According to r2SCAN+rVV10, polar orthorhombic (Pca21) HfO2 with Sr on 6.25% of the cation sites and Nb on 12.5% of the cation sites (stress-free, one quasi-random Hf26Nb4Sr2O64 cell, uniform polarization reversal with the polar and spacer layers swapping roles) (remark: this method missed its lab check; real films switch at far lower fields) has an intrinsic coercive field from the path's steepest slope (forward) of 10.0 MV/cm and an intrinsic coercive field from the path's steepest slope (backward) of 8.6 MV/cm.
According to DFT (LDA), wurtzite AlN co-doped with Be (8.33% of cation sites) and Zr (8.33% of cation sites) (stress-free, one quasi-random Al40Be4Zr4N48 cell, uniform polarization reversal through the layered hexagonal structure) (remark: the same calculation in r2SCAN+rVV10 missed its lab check; real films switch at far lower fields) has an intrinsic coercive field from the path's steepest slope (forward) of 18.3 MV/cm and an intrinsic coercive field from the path's steepest slope (backward) of 19.4 MV/cm.
According to DFT-PBEsol, Pca2₁ HfO$_{2}$ with 6.25% Gd on cation sites, compensated by vacancies on 1.56% of O sites ((111) film at -3% biaxial strain, one quasi-random Hf30Gd2O63 cell, uniform polarization reversal with oxygen crossing the cation planes, through Pbcm) (remark: the same calculation in r2SCAN+rVV10 missed its lab check; real films switch at far lower fields) has an intrinsic coercive field from the path's steepest slope (forward) of 15.1 MV/cm and an intrinsic coercive field from the path's steepest slope (backward) of 15.6 MV/cm.
At the DFT-PBEsol level, Pca2₁ ZrO$_{2}$ with 3.12% Be on cation sites, compensated by vacancies on 1.56% of O sites ((111) film at +2% biaxial strain, one quasi-random Zr31BeO63 cell, uniform polarization reversal with oxygen crossing the cation planes, through Pbcm) (remark: the same calculation in r2SCAN+rVV10 missed its lab check; real films switch at far lower fields) shows an intrinsic coercive field from the path's steepest slope (forward) of 16.1 MV/cm and an intrinsic coercive field from the path's steepest slope (backward) of 15.5 MV/cm.
At the DFT-PBEsol level, polar orthorhombic (Pca21) Hf0.5Zr0.5O2 with Sc on 12.5% of the cation sites and compensating vacancies on 3.12% of the O sites ((111) film at +2% biaxial strain, one quasi-random Hf14Zr14Sc4O62 cell, uniform polarization reversal with the polar and spacer layers swapping roles) (remark: the same calculation in r2SCAN+rVV10 missed its lab check; the polar phase is strongly distorted; real films switch at far lower fields) shows an intrinsic coercive field from the path's steepest slope (forward) of 4.2 MV/cm and an intrinsic coercive field from the path's steepest slope (backward) of 3.1 MV/cm.
According to DFT (LDA), wurtzite GaN co-doped with Ca (16.7% of cation sites) and Nb (8.33% of cation sites) (stress-free, one quasi-random Ga36Ca8Nb4N48 cell, uniform polarization reversal through the layered hexagonal structure) (remark: the same calculation in r2SCAN+rVV10 missed its lab check; real films switch at far lower fields) has an intrinsic coercive field from the path's steepest slope (forward) of 30.8 MV/cm and an intrinsic coercive field from the path's steepest slope (backward) of 27.7 MV/cm.
At the r2SCAN+rVV10 level, Pca2₁ ZrO$_{2}$ with 6.25% Ga on cation sites, compensated by vacancies on 1.56% of O sites ((111) film at +1% biaxial strain, one quasi-random Zr30Ga2O63 cell, uniform polarization reversal with the polar and spacer layers swapping roles) (remark: this method missed its lab check; real films switch at far lower fields) shows an intrinsic coercive field from the path's steepest slope (forward) of 4.6 MV/cm and an intrinsic coercive field from the path's steepest slope (backward) of 2.4 MV/cm.
According to DFT (LDA), polar Pca2₁ orthorhombic Hf$_{0.5}$Zr$_{0.5}$O$_{2}$ ((011) film at -2% biaxial strain, one quasi-random Hf16Zr16O64 cell, uniform polarization reversal through the tetragonal structure) (remark: the same calculation in r2SCAN+rVV10 missed its lab check; real films switch at far lower fields) has an intrinsic coercive field from the path's steepest slope (forward) of 13.0 MV/cm and an intrinsic coercive field from the path's steepest slope (backward) of 13.8 MV/cm.
According to DFT-PBEsol, wurtzite AlN with Ca on 8.33% of the cation sites and Ti on 8.33% of the cation sites ((0001) film at -3% biaxial strain, one quasi-random Al40Ca4Ti4N48 cell, uniform polarization reversal through the layered hexagonal structure) (remark: the same calculation in r2SCAN+rVV10 missed its lab check; real films switch at far lower fields) has an intrinsic coercive field from the path's steepest slope (forward) of 43.4 MV/cm and an intrinsic coercive field from the path's steepest slope (backward) of 41.5 MV/cm.
According to DFT (r2SCAN), the polar Pca2₁ phase of ZrO$_{2}$ with 6.25 cat.% Zn and 6.25 cat.% W (stress-free, one quasi-random Zr28Zn2W2O64 cell, uniform polarization reversal with the polar and spacer layers swapping roles) (remark: the same calculation in r2SCAN+rVV10 missed its lab check; another path to the same state is lower; real films switch at far lower fields) has an intrinsic coercive field from the path's steepest slope (forward) of 8.1 MV/cm and an intrinsic coercive field from the path's steepest slope (backward) of 5.6 MV/cm.
At the DFT (r2SCAN) level, Pca2₁ HfO$_{2}$ with 12.5% Eu on cation sites, compensated by vacancies on 3.12% of O sites (stress-free, one quasi-random Hf28Eu4O62 cell, uniform polarization reversal with the polar and spacer layers swapping roles) (remark: the same calculation in r2SCAN+rVV10 missed its lab check; real films switch at far lower fields) shows an intrinsic coercive field from the path's steepest slope (forward) of 10.4 MV/cm and an intrinsic coercive field from the path's steepest slope (backward) of 2.2 MV/cm.
At the r2SCAN+rVV10 level, Pca2₁ Hf$_{0.25}$Zr$_{0.75}$O$_{2}$ with 3.12% Ba on cation sites, compensated by vacancies on 1.56% of O sites (stress-free, one quasi-random Zr24Hf7BaO63 cell, uniform polarization reversal with oxygen crossing the cation planes, through Pbcm) (remark: this method missed its lab check; real films switch at far lower fields) shows an intrinsic coercive field from the path's steepest slope (forward) of 14.9 MV/cm and an intrinsic coercive field from the path's steepest slope (backward) of 15.3 MV/cm.
At the DFT (r2SCAN) level, vacancy-compensated, anion-doped Pca2₁ ZrO$_{2}$ with N on 3.12% of anion sites and 1.56% of O sites empty ((111) film at +2% biaxial strain, Zr32O61N2 cell, uniform polarization reversal with the polar and spacer layers swapping roles) (remark: the same calculation in r2SCAN+rVV10 missed its lab check; real films switch at far lower fields) shows an intrinsic coercive field from the path's steepest slope (forward) of 6.5 MV/cm and an intrinsic coercive field from the path's steepest slope (backward) of 3.7 MV/cm.
According to DFT-PBEsol, ZrO$_{2}$ (polar orthorhombic, No. 29) doped with Al on 6.25% of cation sites and H on 3.12% of anion sites (stress-free, one quasi-random Zr30Al2O62H2 cell, uniform polarization reversal through the tetragonal structure) (remark: the same calculation in r2SCAN+rVV10 missed its lab check; real films switch at far lower fields) has an intrinsic coercive field from the path's steepest slope (forward) of 8.5 MV/cm and an intrinsic coercive field from the path's steepest slope (backward) of 5.4 MV/cm.
At the DFT (r2SCAN) level, HfO$_{2}$ (polar orthorhombic, No. 29) doped with Al on 6.25% of cation sites and H on 3.12% of anion sites (stress-free, one quasi-random Hf30Al2O62H2 cell, uniform polarization reversal with oxygen crossing the cation planes, through Pbcm) (remark: the same calculation in r2SCAN+rVV10 missed its lab check; real films switch at far lower fields) shows an intrinsic coercive field from the path's steepest slope (forward) of 19.1 MV/cm and an intrinsic coercive field from the path's steepest slope (backward) of 17.4 MV/cm.
At the DFT (LDA) level, the polar Pca2₁ phase of ZrO$_{2}$ with 6.25 cat.% Mg and 6.25 cat.% W (stress-free, one quasi-random Zr28Mg2W2O64 cell, uniform polarization reversal through the tetragonal structure) (remark: the same calculation in r2SCAN+rVV10 missed its lab check; real films switch at far lower fields) shows an intrinsic coercive field from the path's steepest slope (forward) of 9.0 MV/cm and an intrinsic coercive field from the path's steepest slope (backward) of 9.6 MV/cm.